Simulation summary

1. trigonal AcB<sub>12</sub>H<sub>12</sub> (P31c): r2SCAN meta-GGA ΔE<sub>f</sub> -0.30 eV atom⁻¹
2. tetragonal ZrAg<sub>4</sub>Zn<sub>5</sub> (P4/mmm): r2SCAN meta-GGA volume 16.1 Å³ per atom